{"formula": "Li/Sc co-doped zinc-blende ZnO (4.17% Li and 4.17% Sc, as fractions of cation sites)", "case": "no applied stress, one SQS realization with cell contents Zn44Li2Sc2O48", "xc": "r2SCAN+rVV10", "average volume per cation [Å³]": 23.46}
{"formula": "reaction of [Sn(C3H4N2)(H2O)3]²⁺ with C3H4N2 in water to give [Sn(C3H4N2)2(H2O)2]²⁺ and H2O", "case": "ligand, in any protonation state: imidazole", "xc": "r2SCAN-D4/SMD//B3LYP-D4 with 12 explicit outer waters", "remark": "the same calculation in ωB97M-V/SMD missed its lab check; the method's mean absolute error on like measurements is 2.9 log units", "binding constant expressed as log10 K at 25 °C": 3.5}
{"formula": "TaN(001)/a-HfO2/TaN(001) (+4.8 O/nm²)", "case": "N atom (bonded to 5 Ta at 2.11 to 2.34 Å and 1 Hf at 2.51 Å; 3.0 Å from the defect's centre; 0.4 Å outside the electrode's outer plane) at H on O's site (1.9 Å into the amorphous HfO2 from the electrode's outer plane) in a stack", "xc": "LAK ΔSCF on r2SCAN geometries", "remark": "atoms' shifts narrowly missed their lab check; one small model of the interface; the stack has a lower, rebuilt form; includes a wider rearrangement of the stack; atoms move off their sites", "N 1s BE (vs. E_F, calibrated to one measured line) [eV]": 397.71, "N 1s core-level shift (CLS) referenced to the mean binding energy within the electrode in the absence of the defect [eV]": -0.26}
{"formula": "ordered Ga0.75Al0.25P", "sg": "P-43m, #215", "case": "Si-on-Ga substitution (SiGa), alloy with ordered site occupancies", "xc": "HSE06", "remark": "a less sure level; may be too deep; this method missed its lab check", "(+/0) defect level above the top of the valence band [eV]": 2.08, "(+/0) defect level below the bottom of the conduction band [eV]": 0.21}
{"formula": "single Fe adatom on 4H-SiC(0001), with one H on each top Si atom", "xc": "r2SCAN+rVV10", "distance to the closest H atom at the transition state for the easiest surface hop [Å]": 1.61, "z_TS − z_top(clean) for the lowest-barrier hop [Å]": 0.29, "net atomic charge from Bader analysis at the saddle of the easiest hop [e]": 0.23, "adatom local spin magnetic moment, magnitude, by Hirshfeld analysis at the saddle of the minimum-barrier hop [μ_B]": 2.16}
{"formula": "amorphous gallium-zinc oxide (2:1 Ga:Zn)", "case": "O atom (bonded to 2 Ga and 1 Zn; 3.58 Å from the defect) at an O vacancy holding one H (charge +1; as H on metal; the missing O was bonded to 2 Ga and 1 Zn; nearest metals Ga at 1.6 Å, Zn at 2.4 Å, Ga at 2.4 Å, Ga at 3.1 Å and Ga at 3.1 Å)", "xc": "r²SCAN", "remark": "such values missed their lab check; a learned potential made the glass", "C_Q (e²qQ/h) of ¹⁷O [MHz]": 5.66, "asymmetry η_Q of the quadrupole coupling tensor": 0.07}
{"formula": "gaseous Pt(CH3)(cod)(OH)", "case": "cod: 1,5-cyclooctadiene", "xc": "ωB97X-D3(BJ)", "molecular dipole moment [D]": 3.96}
{"formula": "ordered Hf0.5Zr0.5O2", "sg": "Pc, #7", "case": "Mg-N pair (MgHf–NO), polar orthorhombic phase, Hf and Zr in alternate (001) planes, charge +2, spin 1/2, on the O site with 2 Hf and 1 Zr at a mean 2.11 Å, about C1 symmetry, nucleus: N with 2 O at 1.34 to 1.36 Å, 1 Mg at 2.30 Å and 1 Hf at 2.31 Å, part of the defect and with the most spin", "xc": "r2SCAN on HSE06 geometries", "quadrupolar coupling constant C_Q for nitrogen-14 [MHz]": 4.71, "spin density integrated over the atom's Voronoi cell [electrons]": 0.580}
{"formula": "WF6 adsorbed on Ge(111)-(1×1)-Cl with monolayer Cl termination of the top Ge atoms", "case": "undissociated, 0.80 molecules/nm²", "xc": "r2SCAN+rVV10", "closest nonbonded contact between adsorbate W and surface Cl [Å]": 4.29, "largest change in tungsten-fluorine bond length on adsorption [Å]": 0.001}
{"formula": "hydroxylated monoclinic HfO2(-111), with 2.3 terminal OH and 2.3 bridging OH per nm²", "case": "band of the skeletal bend at CH bonded to two C (the 2nd highest in wavenumber of 3 such; one mode per cell) at the reacting site after the step OH* + aniline → NHPh* + H2O, 1.3 nm² cell", "xc": "rev-vdW-DF2", "remark": "such values missed their lab check in r2SCAN+rVV10; the product may have lower forms", "ω_harm [cm^-1]": 616}
{"formula": "cubic La2O3", "sg": "Ia-3", "case": "interstitial Cl", "xc": "r2SCAN with HSE06 band edges", "remark": "a lower state may be missing; the guest may have taken a host atom's site; a further charge may be stable", "lowest stable charge state [e]": -1}
{"formula": "diamond cubic Si", "case": "B-Se pair (BSi–SeSi), charge 0, spin 1/2, about Cs symmetry, nucleus: Si with 3 Si at 2.34 to 2.35 Å and 1 Se at 2.53 Å, with the most spin, mean of 2 alike", "xc": "HSE06", "remark": "probably depends on the cell's size; the isotropic part lacks core polarization", "isotropic hyperfine interaction with the ²⁹Si nucleus [MHz]": -24.6, "axial spin-dipolar term b of the ²⁹Si A-tensor (A∥ = a_iso + 2b) [MHz]": -11.6}
{"formula": "amorphous phase of In-Ga-Zn-O with 3:1:1 cation stoichiometry", "case": "O atom (bonded to 3 In; 3.56 Å from the defect) at an O vacancy (charge +2; the missing O was bonded to 1 In and 2 Ga; nearest metals Ga at 2.1 Å, Ga at 2.2 Å, In at 2.8 Å, In at 3.4 Å and In at 3.5 Å)", "xc": "r²SCAN", "remark": "not checked against measurements; a learned potential made the glass; without the cell's charged background, about 0.2 eV higher per unit of positive charge; with the core hole its sign may differ", "initial-state O 1s core-level binding energy shift relative to the O average in the defect-free film [eV]": -0.21, "O 1s binding energy shift in the initial-state approximation, relative to the same atom without the defect [eV]": -0.01}
{"formula": "RuSi", "sg": "Pm-3m, #221", "case": "solute La atoms, chemical potentials bounded by the elemental phases or spontaneous vacancy formation, competing compounds not considered", "xc": "RPBE on r2SCAN geometries", "remark": "the same calculation in r2SCAN missed its lab check; this route is in doubt", "equilibrium activation energy for diffusion by the Ru vacancy mechanism, relative to its most stable site (Ru-rich limit) [eV]": 5.39, "Q (V_Ru mechanism, equilibrium, Si-rich, from the most stable site) [eV]": 3.98}
{"formula": "180°-rotated stack of CdI2-type monolayer ZnCl2 on monolayer PtS2 with AbC BaC registry", "case": "stacking order: bottom → top, anions: uppercase, in-plane lattices: strained to match", "xc": "optB86b-vdW", "remark": "not checked against measurements", "calculated band gap E_g [eV]": 1.8}
{"formula": "amorphous phase of In-Ga-Zn-O with 2:1:2 cation stoichiometry", "case": "O atom (neighbours Ga at 1.86 Å (which has 4 O), Zn at 2.00 Å (4 O), In at 2.19 Å (5 O), In at 2.57 Å (4 O); 2.23 Å from the defect) at an O vacancy (charge 0; the missing O was bonded to 2 In and 1 Ga; nearest metals In at 1.5 Å, In at 2.0 Å, Ga at 2.1 Å, Ga at 3.2 Å and Zn at 3.4 Å), broadened by 1 eV, energy scale aligned to the experimental peak of ZnO", "xc": "r2SCAN with half a core hole", "remark": "such values missed their lab check; a learned potential made the glass", "O K-edge absorption threshold (taken at a cross-section of 0.25 Mb) [eV]": 531.63, "E_centroid (O K-edge XAS, 528–548 eV) [eV]": 538.56, "O K-edge XAS peak position (1st of 3 peaks) [eV]": 533.4, "energy of the 2nd of 3 peaks in the O K-edge XANES [eV]": 535.8, "photon energy at the 3rd of 3 O K-edge absorption maxima [eV]": 541.9}
{"formula": "bare ZrN(100)", "case": "etch step *NH2 + *NH → *N + NH3(g) (NH3 forming from NH2 and a neighbouring NH; once the site has reacted with 3 HF), 1.36 nm² cell", "xc": "rev-vdW-DF2//r2SCAN+rVV10", "remark": "not checked against measurements; a higher saddle may lie on the way; its electronic state is in doubt; the initial surface may have a lower form; the saddle covers only a later part of the step; the saddle covers only part of the step", "backward barrier from the adsorbed product state [eV]": 1.26}
{"formula": "loss of one H atom from adsorbed (CH3)3CNH2 to the Ru(0001) surface, leaving CH3C(CH2)(CH3)NH2* and H*, at a NH precoverage of 7.9 per nm²", "case": "1.02 nm² of surface per periodic cell", "xc": "rev-vdW-DF2", "breaking C-H bond distance at the TS [Å]": 1.55, "TS imaginary mode frequency with a frozen slab (absolute value) [cm^-1]": 859, "q_ads(TS), net Bader charge [e]": -0.12, "zero-point energy contribution to the forward activation barrier [eV]": -0.16}
{"formula": "the aqueous cleavage of the Si-O bond of SiF3-OGa(OH)2(H2O) (a cluster model of a silicate of Ga) by acid hydrolysis with H3O⁺", "case": "3 further explicit waters, etchant at 1 mol/L, associative path", "xc": "ωB97M-V/SMD//B3LYP-D4", "remark": "this method missed its lab check; includes the metal's uptake of water; the metal may hold too few waters; forms with a further bridge, which can be much lower, were left out", "ΔG(separated reactants → TS4) at 25 °C (H transfer with Si–O bond breaking) [kJ/mol]": 17.2, "product-complex free energy at 25 °C, referenced to the free reactants [kJ/mol]": -15.1}
{"formula": "Al-doped tetragonal (P42/nmc) Hf0.25Zr0.75O2 with Al on 12.5% of cation sites and compensating vacancies on 3.12% of O sites", "case": "no applied stress, one SQS realization with cell contents Zr21Hf7Al4O62", "xc": "LDA", "remark": "the same calculation in r2SCAN+rVV10 missed its lab check; the tetragonal cell is distorted, and is tetragonal only on average", "mean static dielectric constant at fixed strain": 25.1, "lowest principal static dielectric constant at constant strain": 21.6, "middle principal static relative permittivity at fixed strain": 25.4, "maximum principal value of the clamped static dielectric tensor (constant strain)": 28.4}
{"formula": "zincblende Si0.5Ge0.5", "case": "vacancy-O pair (V_Ge–O_i), an ordered alloy, charge 0, C2v symmetry, local vibrational mode: the 2nd highest of 5, mostly of atoms other than the defect's O", "xc": "RPBE at r2SCAN's lattice", "vibrational wavenumber in the harmonic approximation using a cell with 64 sites and a single k point [cm^-1]": 512}
{"formula": "As vacancy with added F near the Al2O3/In-terminated InAs(001) interface", "case": "InAs side, 2.0 Å from interface 1, i.e. the upper (001) face of InAs with cation termination meeting Al2O3", "xc": "HISS", "remark": "one site in one model; a nearby site is lower; a lower state of another sort isn't counted; includes a wider rearrangement of the stack; the defect moves or rebonds away from this site; its depth differs with its charge; not checked against measurements", "F binding energy at fixed charge state q = +1 (free-atom reference, positive = bound) [eV]": 3.59, "F binding energy E_b (free-atom reference, positive if bound, E_F at the InAs CBM) [eV]": 3.86}
{"formula": "amorphous phase of In-Ga-Zn-O with 1:4:1 cation stoichiometry", "case": "10 O atoms (those within 4 Å of the defect) at interstitial H (charge -1; as H on metal; nearest metals Ga at 1.6 Å, Zn at 1.8 Å, Ga at 2.8 Å, Ga at 2.9 Å and In at 3.1 Å)", "xc": "r²SCAN", "remark": "not checked against measurements; a learned potential made the glass; usually not the lowest form at this charge; includes a lasting rearrangement of the glass; without the cell's charged background, about 0.2 eV higher per unit of positive charge", "average initial-state O 1s BE shift vs. the same atoms in the defect-free cell [eV]": -0.21}
{"formula": "InGaZnO4 with an amorphous structure", "case": "O vacancy with one H 3.5 Å away (charge 0; as H on metal; the missing O was bonded to 1 In, 1 Ga and 2 Zn; the metals nearest to the vacant site are Zn at 1.6 Å, Ga at 2.1 Å, Zn at 2.2 Å, Zn at 2.2 Å and Zn at 3.6 Å)", "xc": "r²SCAN", "remark": "not checked against measurements; a learned potential made the glass; this form is never the stable one in HSE06", "In, Ga and H hyperfine-induced ESR width (SD of the full spectrum about its centre) [mT]": 9.8, "standard deviation of the full EPR spectrum due to In, Ga and H hyperfine splittings excluding the largest-contributing nucleus [mT]": 5.5, "effective fraction of the ~170-atom cell over which the spin is delocalised (participation ratio)": 0.086}
{"formula": "AlP (F-43m) with Si replacing 1.56% of the Al atoms (3.8×10²⁰ cm⁻³)", "case": "periodic charge-neutral doping, pristine r2SCAN lattice constants, SOC not included", "xc": "HSE06 on r2SCAN geometries", "remark": "this method missed its lab check", "Fermi level with the valence band maximum set to zero [eV]": 2.478, "conduction-electron optical mass m_opt [m_e]": 0.381, "bare plasma frequency ω_p [eV]": 1.17}
{"formula": "dissociation of adsorbed BBr2 into adsorbed BBr and Br on W(110)", "xc": "r2SCAN+rVV10//rev-vdW-DF2", "remark": "the same calculation in rev-vdW-DF2 missed its lab check", "transition-state energy relative to the adsorbed reactant [eV]": 0.00}
{"formula": "Sc-doped antipolar orthorhombic Pbca Hf0.5Zr0.5O2 with 12.5% Sc on the cation sites and 3.12% charge-compensating O vacancies on the O sites", "case": "ε_xx = ε_yy = +2% referred to the polar phase's (111) plane, this phase's own lowest-energy orientation, one SQS realization, Hf14Zr14Sc4O62", "xc": "r²SCAN", "remark": "not checked against measurements; the polar phase is strongly distorted", "relative energy with respect to the ferroelectric Pca2_1 film [meV per formula unit]": -4.3}
{"formula": "SiH3Cl* → SiH3* + Cl* on Ni/Si-terminated NiSi(111) with 1.9 Cp/nm² preadsorbed", "case": "1.54 nm² of surface per periodic cell", "xc": "rev-vdW-DF2", "remark": "this method missed its lab check on clean surfaces' barriers; an adsorbed state may be short-lived", "transition-state energy relative to the adsorbed reactant [eV]": 0.16}
{"formula": "ordered Mg0.5Zn0.5Se", "sg": "P-4m2, #115", "case": "Cr-on-Zn substitution (CrZn), alloy with ordered site occupancies", "xc": "r2SCAN+rVV10", "shortest Cr–Se separation, defect charge +1 [Å]": 2.44, "Δr(Cr) from the lattice site, q = +1 [Å]": 0.14, "shortest Cr–Se separation, defect charge 0 [Å]": 2.51, "Δr(Cr) from the lattice site, q = 0 [Å]": 0.03, "shortest Cr–Se separation, defect charge -1 [Å]": 2.57, "Δr(Cr) from the lattice site, q = -1 [Å]": 0.03}
{"formula": "Ga2O3 with an amorphous structure", "case": "O atom (bonded to 3 Ga at 1.84 to 1.89 Å) (the 2nd highest in coupling of 4 such), defect-free quenched configuration #5", "xc": "LAK on r2SCAN geometries", "remark": "such values missed their lab check; a learned potential made the glass", "C_Q (e²qQ/h) of ¹⁷O [MHz]": 5.58}
{"formula": "dissociation of adsorbed BBr3 into adsorbed BBr2 and Br on Mo(111)", "xc": "optB88-vdW//rev-vdW-DF2", "remark": "not checked against measurements", "reaction energy for separately adsorbed reactants and products [eV]": -0.73}
{"formula": "1T-HfS2", "sg": "P-3m1, #164", "case": "Se-on-S substitution (SeS), μ_i = μ_i(pure element) for every species", "xc": "r2SCAN+rVV10 with HSE06 band edges", "remark": "not checked against measurements", "formation energy ΔE_f with the Fermi level at the center of the bandgap [eV]": 0.41, "preferred defect charge q with the electron chemical potential at mid-gap [e]": 0.00}